First-principles data

PBE run on TiTaAl6 (Cmmm), neutral Al vacancy (site 3 of 3), 32-atom cell, from the pure elements (remark: doubtful: it includes the strain energy of another functional's geometry) finished: E_form = 2.12 eV
HSE06 run on YScIn2N4 (Pmm2) finished: theoretical band gap Eg = 2.57 eV
PBE run on (010) HfPtSi surface (Pnma), 7.8 Å film finished: vacuum work function = 4.52 eV
PBEsol run on In6AlP3Sb4 (Cm), Si incorporated on the In sublattice (Si_In) (site 4 of 6), 1 in 18 (remark: doubtful) finished: total magnetic moment per cell = 0.100 μB, highest spin magnetic moment among all atomic sites = 0.007 μB
PBE run on CdF2, neutral F vacancy (V_F) in a sheet, 36-atom cell (remark: doubtful: the moment doesn't fit the electron count, so bands are partly filled on this k-mesh) finished: total magnetic moment per cell = 0.500 μB, highest spin magnetic moment among all atomic sites = 0.028 μB
r²SCAN run on ordered In0.5Ga0.5As0.5Sb0.5 (R3m) finished: density of electronic states g(E) within roughly 0.2 eV on either side of the Fermi level = 0.072 states/eV per atom
PBEsol+D3(BJ) run on SnGeSi (P3m1) finished: density of electronic states g(E) within roughly 0.4 eV on either side of the Fermi level = 0.075 states/eV per atom
PBE run on ordered SrHf0.5Zr0.5O3 (P21/c) finished: a-axis length = 8.243 Å, b-axis length = 5.816 Å, c lattice constant = 5.860 Å, calculated density = 6.394 g/cc, mean NN distance = 2.191 Å, β angle of the conventional unit cell = 90.00 deg
PET-MAD-S 1.6 (machine-learned potential) run on (11-20) AlB2-type ZrB2 surface, 6.3 Å film finished: surface energy = 3.35 J/m2
SevenNet-l3i5+D3(BJ) (machine-learned potential) run on GeSiN2O (Cm) finished: mean atomic volume = 12.8 Å^3/atom
MACE-MPA-0+D3(BJ) (machine-learned potential) run on InAlGa2O6 (R3) finished: θD from elastic constants = 579.1 K
PBE+D3(BJ) run on NbMoS4 (C2/m) finished: ΔEf = -1.08 eV/atom
PBE+D3(BJ) run on ordered Cd0.2Mg0.5Hg0.3S0.8Te0.1Se0.1 (Pm) finished: conduction-band effective mass = 0.15 m_e
r²SCAN run on Al2Au (I4/mcm), neutral Al vacancy, 24-atom cell finished: density of electronic states g(E) within roughly 0.4 eV on either side of the Fermi level = 0.343 states/eV per atom
PBEsol run on ferroelectric LiNbO3 (R3c) finished: calculated density = 4.673 g/cc, mean NN distance = 1.917 Å, a-axis length = 5.133 Å, mean bond length at the Nb site for 6-fold coordination = 1.997 Å; vs measured: density 4.7 g/cm³ (point group 3m, single crystal), a = 5.148, c = 13.863 Å (hexagonal axes)
PBE run on VWSi4 (C2/m), (110) surface, 11.9 Å film finished: surface energy = 2.20 J/m2
LDA run on Sn2SiC (R3m) finished: mean atomic volume = 20.5 Å^3/atom
PBEsol run on NiAl3 (Cmmm), Pd incorporated on the Ni sublattice (Pd_Ni), 25% Pd finished: density of electronic states g(E) within roughly 0.4 eV on either side of the Fermi level = 0.394 states/eV per atom
PBEsol run on Pa3Sb4 (I-43d) finished: νH = 0.288
PW91 run on (11-20) ordered Cd0.5Hg0.5Se0.5Te0.5 surface (R3m), 9.1 Å film finished: ionization potential = 5.28 eV
HSE06 run on Sr4As2O (I4/mmm) finished: theoretical largest Eg near the Fermi energy = 1.850 eV, theoretical energy separation between the highest filled and lowest empty states = 1.850 eV
PBE run on In2AlN2As (Pm), Cd incorporated on the Al sublattice (Cd_Al) (site 1 of 2), 1 in 4 finished: density of electronic states g(E) within roughly 0.4 eV on either side of the Fermi level = 0.083 states/eV per atom
PBE run on LiAg (R-3m), Cu incorporated on the Li sublattice (Cu_Li), 1 in 16 finished: a-axis length = 2.918 Å, c lattice constant = 13.44 Å, average distance from the dopant site to its 12 nearest neighbors = 2.801 Å, per-atom volume change ΔV/V0 = -0.866 %
PET-OMAD-S (machine-learned potential) run on ScIn3Ga2N6 (Cm) finished: mean atomic volume = 13.9 Å^3/atom
PBE run on LuBi2O4Cl (P4/mmm), Ti incorporated on the Bi sublattice (Ti_Bi), 25% Ti finished: theoretical largest Eg near the Fermi energy = 1.626 eV, theoretical energy separation between the highest filled and lowest empty states = 0.262 eV
rVV10 run on 2H-WTe2 (P63/mmc), 2D slab, 3 layers (remark: doubtful) finished: hole conductivity effective mass (directional harmonic mean) = 0.416 m_e
LDA run on ordered Al0.5Ga0.5N (P3m1), neutral interstitial H atom (H_i), 36-atom cell, from the pure elements finished: E_form = 3.09 eV
r²SCAN run on YAlO3 (R32), neutral Y vacancy, 40-atom cell finished: total magnetic moment per cell = 3 μB, highest spin magnetic moment among all atomic sites = 0.466 μB
PBE0@PBE run on HfO2 (P42/nmc), (100) surface, 3.5 Å film finished: theoretical band gap Eg = 6.39 eV; vs measured: bulk HfO2 (phase not stated): band gap 5.9 eV
MACE-MPA-0 (machine-learned potential) run on Ca3LaSi8 (P-4m2), neutral interstitial O atom (O_i), 24-atom cell, from the pure elements finished: E_form = -3.69 eV
PBE run on InGa3N4 (P-43m) finished: a-axis length = 4.675 Å
r²SCAN run on CuCrTiS4 (Imma) finished: magnetization M = 0.43 Bohr magnetons per atom